compound	space group	case	method	remark	E_form [eV]
FeSi-type MnSi	-	neutral antisite Si on the Mn sublattice (Si_Mn), supercell of 32 atoms, under manganese-rich conditions	PET-OMat-S (machine-learned potential)	-	2.68
NbWS4	P-6m2	neutral W vacancy, 24-atom cell, from the pure elements	r2SCAN+D3(BJ)	doubtful: it includes the strain energy of another functional's geometry	6.50
hexagonal Cu3Sn	P63/mmc	neutral Sn vacancy (V_Sn), supercell of 24 atoms, under copper-rich conditions	r2SCAN meta-GGA	-	1.65
trigonal GaAlNAs	P3m1	neutral Li interstitial (Li_i), 32-atom supercell, referenced to the pure elements	TPSS	doubtful: it includes the strain energy of another functional's geometry	-0.07
monoclinic VBrCl	Cm	neutral Br vacancy (Vac_Br), 36-atom supercell, referenced to the pure elements	r2SCAN+D3(BJ)	doubtful: it includes the strain energy of another functional's geometry	3.97
hexagonal NbMoTe4	P-6m2	neutral Te self-interstitial (Te_i), 24-atom supercell, referenced to the pure elements	rVV10	-	2.76
trigonal Cd4Hg2S3Se3	P3m1	neutral Li interstitial (Li_i), 36-atom supercell, referenced to the pure elements	r2SCAN meta-GGA	-	-1.09
B3 BeSe	-	neutral Se self-interstitial (Se_i), supercell of 32 atoms, under beryllium-rich conditions	MACE-MPA-0 (machine-learned potential)	-	5.54